Calculated properties

compound & symmetry & system & method & average DOS within approximately ±0.2 eV of the Fermi level [states/eV per atom] \\
\hline
Ti$_{4}$Ru (11$\bar{2}$0) surface & R$\bar{3}$m & 4.4 Å thick film & r2SCAN+SOC & 1.581 \\